Computed values

amorphous WO3 with 4.1 OH/nm² (model of the native oxide on W), MoCl5 adsorbed on a full inhibitor layer of acetic acid (bound by AcOH + OH* → C2H3O2* + H2O; 3.4 per nm²), 1.46 nm² cell, gas at 10 Pa | transition-state theory on rev-vdW-DF2//r²SCAN+rVV10 (remark: not checked against measurements; one patch of a glass that a learned potential made; with estimated vibrations) | log10 of the equilibrium fractional coverage of the molecular (non-dissociated) precursor state at 400 °C, ignoring its reactions: -7.8
bare Cu(111) versus β-Si3N4(0001) with 6.0 OH and 6.0 NH per nm², initial uptake of tetraisopropoxohafnium with no inhibitor, precursor at 10 Pa | transition-state theory on optB88-vdW//r²SCAN+rVV10 (no better than guessing on published processes) (remark: r2SCAN+rVV10 missed its lab check on sticking probabilities; first steps on ideal surfaces, not a film's selectivity; the slab has a lower form; this approach missed its lab check on selectivity; uptake on Cu(111) may be too high) | log₁₀ of the uptake selectivity ratio, Cu(111) over hydroxylated Si3N4, at 250 °C: -0.1 | log₁₀ of the uptake selectivity ratio, Cu(111) over hydroxylated Si3N4, at 350 °C: -0.8